Simulation summary

the reaction Ir(hfac)(CO)2* → Ir(hfac)(CO)* + CO* on Ir(111) precovered with 5.6 NH per nm² (1.61 nm² cell, hfac: hexafluoroacetylacetonate) was studied in rev-vdW-DF2 (remark: the layer has a lower arrangement that the search missed; the barrier may be too high, as the path starts above the reactants' lowest state; counts from the reactant's rearranged layer; the top may be too high, as its layer is in a higher form than the reactant's; the search may have missed a lower arrangement of the layer), where its Ir-C bond length in the transition state (breaking bond) equals 2.79 Å, its TS imaginary mode frequency with a frozen slab (absolute value) equals 201 cm⁻¹, its net Bader charge of the adsorbate at the transition state equals -0.69 e and its zero-point energy correction to the forward activation energy equals -0.03 eV.